With DFT (r2SCAN), we obtain for missing O atom near the interface of amorphous Al2O3 with amorphous InGaZnO4 (site in the amorphous Al2O3 film, 2.0 Å off interface 1, bonds to 2 aluminum and 1 indium) (remark: one site in one model; one charge is only metastable; a lower structure may be missing; the same calculation in HSE06 missed its lab check) a (+2/+1) charge transition level above the VBM of amorphous InGaZnO4 of 2.47 eV and a (+2/0) charge transition level above the VBM of amorphous InGaZnO4 of 2.01 eV.
With TASK, we obtain for missing O atom near the interface of amorphous SiO2 with amorphous InGaZnO4 (site with 1 In, 1 Si and 1 Zn neighbors in amorphous SiO2, 0.3 Å away from interface 1) (remark: one site in one model; a nearby site is lower; a lower state of another sort isn't counted; not converged with the cell's size; the same calculation in HSE06 missed its lab check) a (+2/0) charge transition level above the VBM of amorphous InGaZnO4 of 1.91 eV.